First-principles data

We ran r²SCAN+D4 on zirconium dichloride (Pmmn, No. 59) and found that its magnetic moment per atom is 0.00 μB/atom.
When Li2NdIn (Fm-3m) is calculated with r²SCAN, quasi-harmonic to first order, the mean linear thermal expansion coefficient at room temperature from r2SCAN is 19.9 ppm/K, the Grüneisen γ (300 K, r²SCAN) is 1.43 and the (∂P/∂T)_V at room temperature (r2SCAN) is 2.50 MPa/K.
We ran r2SCAN on Sr2InTaO6 (P2_1/m, No. 11) and found that its magnetic moment per atom is 0.00 μB/atom.
When GdNb2Mo2H4 (I4/mmm, No. 139) is calculated with r2SCAN, the shear modulus of elasticity is 58 GPa and the tensile modulus is 155 GPa.
When Eu2MgPd2 (Immm, No. 71) is calculated with PBE, the magnetic moment per atom is 2.84 μB/atom.
We ran r2SCAN on Si(OH)4 (I4_1/a, No. 88) and found that its high-frequency dielectric constant ε∞ (r2SCAN) is 2.28.
We ran r²SCAN+rVV10 on LiIn5Se4S4 (F-43m, No. 216) and found that its B0 is 63 GPa.
When Mn3Se4 (C2/m, No. 12) is calculated with r2SCAN, the atomic volume is 21.2 Å³/atom.